Computed values

With r²SCAN+D3(BJ), we obtain for AsO<sub>2</sub> (No. 53) (at 4.5 GPa) a distance from As to its farthest first-shell neighbor of 1.819 Å and a ΔV/V<sub>0</sub> of -5.809 %.
Calculations on ordered W<sub>0.5</sub>Mo<sub>0.5</sub>P<sub>1.25</sub>As<sub>0.75</sub> (No. 8) (at 6 GPa) with DFT-r2SCAN yield a distance from As to its farthest first-shell neighbor of 2.580 Å and a ΔV/V<sub>0</sub> of -3.149 %.
With DFT-PBEsol, we obtain for UAs<sub>2</sub> (No. 62) a distance from As to its farthest first-shell neighbor of 3.046 Å.
Calculations on Sc6As4TeS (C2/m) (-1% uniaxial strain along [001]) with DFT-r2SCAN yield a distance from As to its farthest first-shell neighbor of 2.753 Å and an average Poisson strain of 0.249 %.
Calculations on ordered In<sub>0.875</sub>Ga<sub>0.125</sub>P<sub>0.25</sub>As<sub>0.75</sub> (No. 25) (-1% biaxial strain in the (001) plane) with DFT-r2SCAN yield a distance from As to its farthest first-shell neighbor of 2.654 Å and an ε<sub>zz</sub> (z normal to the (001) plane) of 1.049 %.
Calculations on BeAs2 (C2/c) (+1.6% biaxial strain in the (001) plane) with DFT-HSE06 yield a distance from As to its farthest first-shell neighbor of 2.444 Å and an ε<sub>zz</sub> (z normal to the (001) plane) of -1.152 %.